DFT results

Within HSE, a freestanding 2H-phase MoS2 monolayer with one S atom replaced by Cl under 2% in-plane biaxial compression (remark: such sites, shapes and spins missed their lab check) is found to have a distance from the Cl atom to its nearest neighbour, Mo (charge -1) of 2.51 Å and a Bader charge of the Cl atom (charge -1) of -0.58 e.